Calculated properties

At the SevenNet-l3i5 (machine-learned potential) level, ZrAgGa2 (P4/mmm, no. 123) shows a formation energy of -0.4 eV per atom.

At the AM05 level, Ni3V2O8 (P-1, no. 2) (remark: doubtful: it includes the strain energy of another functional's geometry) shows a formation energy of -1.5 eV per atom.

At the DFT (PBEsol) level, BaMn2Bi2 (P-3m1) (remark: not the ground state) shows a formation energy of 0.1 eV per atom.

At the hybrid DFT (HSE06) level, ZnB2SiO6 (R-3, no. 148) shows a formation energy of -2.4 eV per atom.

At the AM05 level, Al3Rh2 (P-3m1, no. 164) shows a formation energy of -0.8 eV per atom.

According to MACE-MPA-0 (machine-learned potential), Rb2Li2ThO4 (C2/m) has a formation energy of -2.4 eV per atom.

At the hybrid DFT (HSE06) level, ScNiAs (F-43m, no. 216) shows a formation energy of -1.2 eV per atom.

At the SCAN level, Li2BaCaSb2 (P-3m1, no. 164) (remark: doubtful: it includes the strain energy of another functional's geometry) shows a formation energy of -1.1 eV per atom.

According to rev-vdW-DF2, Sr2AgHg (Amm2, no. 38) has a formation energy of -0.4 eV per atom.

At the DFT (PBEsol) level, Mg2Hg2Te3Se (Cm, no. 8) shows a formation energy of -0.5 eV per atom.

According to DFT (PBEsol), K3NbS4 (I-43m, no. 217) has a formation energy of -1.2 eV per atom.

According to DFT (PBEsol), Hg3SSe2 (P3m1, no. 156) has a formation energy of -0.2 eV per atom.

At the vdW-DF-cx level, TiGe3C4 (R3m, no. 160) shows a formation energy of 0.3 eV per atom.

At the optB86b-vdW level, LaCu2Ni3 (P6/mmm) shows a formation energy of -0.3 eV per atom. When it is measured, the formation enthalpy is -128.3 kJ/mol (298 K).

At the r²SCAN+D3(BJ) level, SbAsTeSe2 (Cm, no. 8) shows a formation energy of -0.1 eV per atom.

According to LAK, RbInGeBr6 (P312, no. 149) (remark: doubtful: it relaxed to a cell whose proportions differ from the given one's by over 8%) has a formation energy of -1.3 eV per atom.

According to PET-OMAD-S (machine-learned potential), AlTaGe (P4/nmm, no. 129) has a formation energy of -0.2 eV per atom.

According to DFT (PBEsol), 2H-YCuO2 (P63/mmc, no. 194) has a formation energy of -2.5 eV per atom.

According to r²SCAN+rVV10, TiCoIrSn (I-4m2, no. 119) has a formation energy of -0.5 eV per atom.

According to hybrid DFT (HSE06), TaPd2Cu (I4/mmm, no. 139) has a formation energy of -0.4 eV per atom.

At the hybrid DFT (HSE06) level, KBrCl2 (R-3m, no. 166) shows a formation energy of -1.0 eV per atom.

According to HSE06+D3(BJ), La3H3I2ClBr3 (Cm) has a formation energy of -1.9 eV per atom.

According to PET-OMAD-S (machine-learned potential), Li2HfZnIn2 (I4mm) has a formation energy of -0.2 eV per atom.

At the PET-MAD-S 1.6 (machine-learned potential) level, Hg4MgZnSe4Te2 (C222) shows a formation energy of -0.5 eV per atom.

According to r²SCAN+rVV10, YSc2Al3N6 (P-3m1, no. 164) has a formation energy of -1.7 eV per atom.

At the PET-OMAD-S (machine-learned potential) level, HgPb3S3Se (Pmmm, no. 47) shows a formation energy of -0.4 eV per atom.

According to DFT (PBEsol), BaAuSi (P-6m2, no. 187) has a formation energy of -0.6 eV per atom.

According to hybrid DFT (HSE06), CaPt6B2 (P6/mmm, no. 191) (remark: doubtful: it includes the strain energy of another functional's geometry) has a formation energy of -0.7 eV per atom.

At the DFT (r2SCAN) level, MgGa2HfO6 (R3) shows a formation energy of -2.7 eV per atom.

At the r²SCAN+SOC level, In3Sb2 (P-3m1, no. 164) shows a formation energy of 0.0 eV per atom.

At the r²SCAN-L level, AlInP2 (Cm) (remark: doubtful: it includes the strain energy of another functional's geometry) shows a formation energy of -0.5 eV per atom.

At the SCAN level, PbGe5Si2 (P3m1, no. 156) (remark: doubtful: it includes the strain energy of another functional's geometry) shows a formation energy of 0.1 eV per atom.